[LAK on r2SCAN geometries] a-InGaZnO₄ cooled at a rate of 3 × 10¹² K/s, O atom (bonded to 1 Ga and 2 Zn; 3.74 Å from the defect) at interstitial H (charge +1; as a hydroxyl; nearest metals Ga at 2.5 Å, Zn at 2.7 Å, Zn at 2.7 Å, In at 2.8 Å and Zn at 2.8 Å) (remark: such values missed their lab check; a learned potential made the glass): ¹⁷O quadrupole coupling C_Q (eQV_zz/h) = 3.40 MHz